First-principles data

Compound  Symmetry  Case  Functional  Remark  Result
Al2SeS  R3m  -  HSE06@PBE  -  calculated Eg^dir 3.288 eV
cubic Mo1 Ru1 (1 1 0)  Pm-3m  13.2 Å thin film  r2SCAN+D3(BJ)-ATM  doubtful: the cells may differ in a second way, such as a distortion that only some of them made, so their differences needn't come from the stated change  mean density of states in a window of roughly ±0.2 eV centred on EF 1.143 states/eV per atom